Simulation summary

formula & symmetry & system & theory & result \\
\hline
tetragonal LaCrRh6 & P4/mmm & - & DFT (PBEsol) & energy of formation -0.18 eV/atom \\
rhombohedral Ag2Zn3Ga3 & R32 & - & DFT (PBEsol) & density of states within about 0.2 eV of the Fermi level 0.181 states/eV per atom \\
NpSO5 & - & 2D form & DFT (PBEsol) & energy of formation -2.02 eV/atom \\
hexagonal MnNiGa & P63/mmc & - & DFT (PBEsol) & volume 12.1 Å³/atom \\